Calculated properties

| Formula | Symmetry | Method | Remark | Mixing energy relative to Ba$_3$CaMg$_2$ and Eu$_3$CaMg$_2$ in the P4/mmm structure [meV atom⁻¹] | ν$_{VRH}$ | Polycrystalline longitudinal sound velocity [km/s] | Polycrystalline shear wave velocity [km/s] | Debye temperature Θ$_D$ from the average sound velocity [K] |
|---|---|---|---|---|---|---|---|---|
| Mg$_2$CaEuBa$_2$ | I4/mmm, No. 139 | GGA-PBEsol | not the ground state | 19.09 | 0.263 | 2.752 | 1.561 | 151.7 |